Task: estimate the PBE result for CdHgIn2Al2O8 [Pm].
Answer: formation energy referenced to the R3m phases of HgInAlO4 and CdInAlO4 0.387 meV/atom